DFT results

Calculations on Cu_Si in Si (charge -2, spin 1/2, about Cs symmetry, nucleus: Si with 4 Si at 2.34 to 2.36 Å, 5.81 Å from the atom with the most spin) with PBEsol on HSE06 geometries yield a spin density integrated over the atom's Voronoi cell of 0.014 electrons. Calculations on (1,3-cyclohexadiene)(p-cymene)ruthenium adsorbed on a full inhibitor layer of butanethiol (bound by BuSH → C4H9S* + ½ H2; 5.7 per nm²) on bare (0001) face of ruthenium (1.57 nm² surface unit cell, gas-phase pressure of 10 Pa) with transition-state theory on r2SCAN+rVV10 (remark: not checked against measurements; with estimated vibrations) yield a base-10 logarithm of the equilibrium fractional coverage of the intact adsorbate at 250 °C, without reactions of -9.4. With LAK on r2SCAN geometries, we obtain for a Zn atom (bonded to 3 O; to 4 O without the defect; 2.89 Å from the defect) at interstitial H (charge -1; as a hydroxyl; nearest metals Zn at 2.3 Å, Zn at 2.6 Å, Zn at 2.6 Å, In at 2.7 Å and Zn at 2.9 Å) in amorphous InGaZnO4 cooled from the melt at 3 K/ps (remark: such values missed their lab check; a learned potential made the glass; metals trap two of the electrons, and in HSE06 such forms are almost never as stable as charge +1; includes a lasting rearrangement of the glass) a ⁶⁷Zn C_Q of 8.1 MHz. With ωB97X-D3(BJ), we obtain for gaseous GaF3(thf) (name: trifluoro(tetrahydrofuran)gallium) a shortest center-to-ligand Ga-F distance of 1.755 Å, a longest center-to-ligand Ga–F distance of 1.766 Å, a Ga-O internuclear distance of 1.978 Å, a minimum bond angle θ(F–Ga–F) of 115 °, a largest F–Ga–F bond angle of 120 ° and a smallest angle between Ga–F and Ga–O bonds at the same Ga atom of 98 °. With r2SCAN, we obtain for monoclinic (P21/c) HfO2 with Al on 6.25% of the cation sites and compensating vacancies on 1.56% of the O sites, with the dopants filling adjacent cation planes in turn, normal to the polar phase's c axis (stress-free, Hf30Al2O63 cell) (remark: not checked against measurements) a shortest cell edge in the pseudocubic setting of 5.104 Å, an intermediate edge length of the pseudocubic cell of 5.150 Å and a longest pseudocubic lattice constant of 5.298 Å. Calculations on interstitial Cl in wurtzite InN [P63mc] with r2SCAN yield a dNN(Cl–N) at q = +1 of 1.77 Å. Calculations on the initial uptake of HfCl4 after the inhibitor acetylacetone (enol) (100 Pa; a full layer wherever it stays) on bare Cu(111) versus hydroxylated monoclinic ZrO2(-111), with 4.5 bridging OH per nm² (precursor at 10 Pa) with transition-state theory on optB88-vdW//r2SCAN+rVV10 (no better than guessing on published processes) (remark: r2SCAN+rVV10 missed its lab check on sticking probabilities; first steps on ideal surfaces, not a film's selectivity; the limits are for a further step that takes 1 s or no time; this approach missed its lab check on selectivity; uptake on Cu(111) may be too high; uptake on ZrO2 is rough) yield a lower bound on log10(r_uptake on Cu(111) / r_uptake on ZrO2) at 150 °C of 0.4, a lower bound on log10(r_uptake on Cu(111) / r_uptake on ZrO2) at 250 °C of -1.9, a lower bound on log10(r_uptake on Cu(111) / r_uptake on ZrO2) at 350 °C of -3.5, a log10(uptake rate on Cu(111) / uptake rate on ZrO2) at 150 °C, upper limit of 8.5, a log10(uptake rate on Cu(111) / uptake rate on ZrO2) at 250 °C, upper limit of 7.7 and a log10(uptake rate on Cu(111) / uptake rate on ZrO2) at 350 °C, upper limit of 7.1. Calculations on an O atom (bonded to 2 In, 1 Ga and 1 Zn; 3.86 Å from the defect) at an O vacancy (charge 0; the missing O was bonded to 1 In, 1 Ga and 1 Zn; nearest metals Zn at 1.7 Å, In at 2.0 Å, Ga at 2.6 Å, Zn at 3.2 Å and Ga at 3.6 Å) in amorphous 1:3:2 indium-gallium-zinc oxide with HSE06 on r2SCAN geometries (remark: such values missed their lab check; a learned potential made the glass) yield a ¹⁷O C_Q of -4.03 MHz. Calculations on the etch step (*O)3SiF + ClF3(g) → (*O)2SiF2 + *OClF2 (ClF3 breaking the Si-O back bond) on amorphous SiO2 with a surface OH density of 4.1 nm⁻² (at the Si atom initially bonded to one F (1.59 Å) and three O (1.60, 1.61, 1.63 Å), 1.63 Å bond cleaved, 1.45 nm² surface cell) with HSE06-D3(BJ)//r2SCAN+rVV10 with a CCSD(T) cluster correction (remark: not checked against measurements; one patch of a glass that a learned potential made; one site of one small amorphous model; the reference surface relaxed to a lower form; the surface is metastable, as it has a lower form) yield a ΔE_ads prior to reaction (< 0 when bound) of -0.58 eV and a reaction energy ΔEr (product relative to isolated reactants) of -1.24 eV. Calculations on Si on B's site in zinc-blende BP [F-43m] (charge +1) with r2SCAN yield a Si-P bond length (4 nearest P atoms) of 2.16 Å and a Si–P bond-stretching stiffness for each of the 4 P atoms closest to Si of 14.2 eV/Å². With HSE06, we obtain for wurtzite AlN with 4.17% Ga and 4.17% Lu on the cation sublattice (zero stress, single Al44Ga2Lu2N48 SQS, monodomain state) (remark: not checked against measurements) an elastic constant C11 of 382 GPa, an elastic constant C12 of 141 GPa, an elastic constant C13 of 114 GPa, an elastic constant C33 of 356 GPa and an elastic constant C44 of 115 GPa. Calculations on the reaction Pt(CH3)3(Cp)* → Pt(CH3)3* + (Cp)* on Si-terminated PtSi(011) (axes b < a < c) with rev-vdW-DF2 (remark: this method missed its lab check; the path may rise further; only an estimate, as no saddle converged) yield a forward activation barrier from the adsorbed reactant of 0.75 eV and an ETS − E(gas-phase reactant) of -0.08 eV. With B3LYP-D4/C-PCM, we obtain for the aqueous cleavage of the Al-O bond of Al(OH)2(H2O)-OAl(OH)2(H2O) (a cluster model of Al2O3) by water (helped by NH3) (3 further explicit waters, etchant at 1 mol/L, hydrolysis) (remark: this method missed its lab check; the metal has fewer neighbors than in many solids, so may react far more easily than its film; the metal may hold too few waters; ωB97M-V's barriers on metals are below measured ones; forms with a further bridge, which can be much lower, were left out) a Gibbs free energy rise ΔG (25 °C, between the two barrier-defining points of ωB97M-V) of 45.9 kJ/mol. With r2SCAN+rVV10, we obtain for the reaction InBr* + F* + SiBr4(g) → InBr2* + SiFBr3(g) at a top In atom (originally bonded to 3 O and 3 F) on fluorinated bixbyite In2O3(111), with 3.4 F per nm² (1.78 nm² cell) (remark: not checked against measurements; a state may be metastable) a reaction energy ΔE for taking up the ligand of -0.99 eV. Calculations on As_i in MgO (q = +3, defect density 1×10²⁰ cm⁻³, without phonon-carrier scattering) with PBEsol (partly with r2SCAN force constants) + T-matrix and Boltzmann transport (remark: the same calculation in r2SCAN missed its lab check on dopants that give free carriers; the defect's scattering is probably a little low) yield a lattice thermal conductivity at 300 K with a boundary scattering length of 20 nm of 12.6 W/mK, a lattice thermal conductivity at 300 K with a boundary scattering length of 100 nm of 17.3 W/mK and a lattice thermal conductivity at 300 K with a boundary scattering length of 1000 nm of 22.0 W/mK. With LAK, we obtain for B2 CuPd (structure optimized with r2SCAN) a ρ₀λ product (constant mean free path approximation) of 11.0 ×10⁻¹⁶ Ω m². Calculations on Al migration by the vacancy mechanism in Ti5Si3 [P63/mcm] (on Ti's site, paired with a vacancy of Ti, rich limits set by the pure elements or spontaneous vacancies, ignoring other compounds) with PBEsol on r2SCAN geometries (remark: the same calculation in r2SCAN missed its lab check; diffusion in real samples may be far faster) yield an activation energy of diffusion with equilibrium vacancies, Ti-rich of 5.41 eV and an activation energy of diffusion with equilibrium vacancies, Si-rich of 4.06 eV. Calculations on a surface O atom (bonded to 2 H and Zn; donating 2 H bonds to O; 0.5 Å above the adsorbate-free surface's top heavy atom) beside reacted acetic acid (split into C2H3O2 (on Zn) and H (on O)) on hydroxylated wurtzite ZnO(0001) with a bridging OH density of 5.6 × 10¹⁴ cm⁻² (θ = 0.92 nm⁻²) with r2SCAN on r2SCAN+rVV10 geometries (remark: the slab has an unscreened polarization field; other products may be lower) yield a Q_Bader of O (ground state) of -1.34 e and a Bader atomic charge q(O) in the core-hole final state, hole charge counted of -0.86 e. With PBEsol, we obtain for Cl at the Rh(111)/β-Si3N4(0001) coincidence interface (1 solute per 1.56 nm², 25:3 surface unit cell match, twist angle 30°, Si3N4 strain 2% and 2%) (remark: the same calculation in r2SCAN missed its lab check; an idealized interface, with no sites tried inside the Si3N4; includes a transfer of charge that parted faces wouldn't have) a ΔW_sep per solute atom (Rice-Wang), solute on the Si3N4 fracture surface, negative for embrittlement of -2.36 eV. Calculations on the aqueous cleavage of the Si-N bond of Si(NHSiH3)2(OH)-NHSiH3 (a cluster model of silicon nitride) by water (helped by H2SO4) (3 further explicit waters, etchant at 1 mol/L, its parts already together, associative path) with PBE0-D3(BJ)/SMD//B3LYP-D4 (remark: this method missed its lab check) yield a ΔG of the reactant complex vs. separated reactants (25 °C) of 8.3 kJ/mol, a free energy of the Si–O bond-forming transition state TS1 relative to the isolated reactants at 25 °C of 38.1 kJ/mol, a ΔG for forming the first intermediate, an adduct, from the separate reactants at 25 °C of 23.4 kJ/mol, a Gibbs free energy of the second transition state (H transfer) relative to the separated reactants at 25 °C of 31.7 kJ/mol, a relative free energy at 25 °C of the adduct formed as the second intermediate, with the sum of the isolated reactants set to zero of 26.3 kJ/mol and a ΔG‡ of TS3 (step with 2 H transfers) with respect to the separated reactants at 25 °C of 32.7 kJ/mol. Calculations on bis(cyclopentadienyl)dimethylhafnium adsorbed on amorphous Ta2O5 with 4.7 OH per nm² (1.27 nm² cell) with transition-state theory on ωB97M-V//r2SCAN+rVV10 (remark: not checked against measurements; one patch of a glass that a learned potential made; the slab has a lower form) yield an activation energy of non-dissociative desorption at 250 °C (Arrhenius) of 1.34 eV, a log10[k_des,mol (s⁻¹)] at 150 °C of 2.7, a log10[k_des,mol (s⁻¹)] at 250 °C of 5.8, a log10[k_des,mol (s⁻¹)] at 350 °C of 7.8 and a log10[k_des,mol (s⁻¹)] at 450 °C of 9.3. Calculations on the band of the O-H stretch of OH bonded to Al (5 modes per cell) on hydroxylated α-Al2O3(1-102), with 4.1 terminal OH and 4.1 bridging OH per nm² (1.2 nm² cell) with r2SCAN+rVV10 yield a mean length of the bonds involved in the stretch of 0.958 Å and an axial component of the bond's Cartesian interatomic force constant of 51.0 eV/Å². With r2SCAN+rVV10, we obtain for Ti interstitial inside the layer of free-standing monolayer 2H-WSe2 (remark: the same atoms are lower as another defect; such values missed their lab check) a (-/2-) charge transition level above the VBM of 2.33 eV, a (-/2-) charge transition level below the CBM of -0.63 eV and a (-1/-2) transition level referenced to vacuum of -3.01 eV. Calculations on the splitting of surface-bound Si2H6 into 2 surface-bound SiH3 fragments on silicon-terminated NbSi2(10-12) with rev-vdW-DF2 (remark: not checked against measurements) yield a reaction energy for separately adsorbed reactants and products of -0.96 eV.